crystal	system	method	remark	cobalt 2p3/2 core-electron binding energy shift (ΔCEBE) from the same level in the substrate [eV]
clean Co(0001)	surface Co atom (bonded to 9 Co, and to Cl of the adsorbate; 0.1 Å above the adsorbate-free surface's top heavy atom; one of 6 alike) beside reacted BCl3 (split into BCl (on Co) and 2 × Cl (on Co)), at a coverage of 1.19/nm²	RPBE ΔSCF on r2SCAN+rVV10 geometries	its lab check passed, but had no case like this; other products may be lower; about the mean of a spin-split line	-0.19